DFT results

With r²SCAN, we obtain for Ag5Te2Se (#15) (-1.2% (001) biaxial strain) a maximum distance from Te to its first-shell neighbors of 3.110 Å and a strain perpendicular to the (001) plane of 0.835 %.
Calculations on Pt3TiTeSe7 (#8) (+0.8% (001) biaxial strain) with r²SCAN+D3(BJ) yield a maximum distance from Te to its first-shell neighbors of 2.886 Å and a strain perpendicular to the (001) plane of -0.453 %.
With rev-vdW-DF2, we obtain for Pd2TeSe3 (#7) (+1.5% (010) biaxial strain) a maximum distance from Te to its first-shell neighbors of 2.716 Å and a strain perpendicular to the (010) plane of -1.596 %.
With HSE06, we obtain for Ag2GeSiTe4 (#42) (ε_[001] = -2%, uniaxial) a maximum distance from Te to its first-shell neighbors of 2.915 Å.
With r²SCAN+rVV10, we obtain for Mo3WTe8 (#44) (+0.75% (010) biaxial strain) a maximum distance from Te to its first-shell neighbors of 2.732 Å and a strain perpendicular to the (010) plane of -0.399 %.
Calculations on SnTe (#62) (ε_[010] = -0.5%, uniaxial) with r²SCAN+rVV10 yield a maximum distance from Te to its first-shell neighbors of 2.983 Å and an average lateral strain of 0.221 %.
Calculations on WReS2Te2 (#8) (at p = 4 GPa) with r²SCAN+D3(BJ) yield a maximum distance from Te to its first-shell neighbors of 2.752 Å and a volume strain εV of -6.834 %.
With HSE06, we obtain for MgCdTe2 (Amm2) (+3% uniaxial strain along [010]) a maximum distance from Te to its first-shell neighbors of 2.947 Å and an average lateral strain of -0.843 %.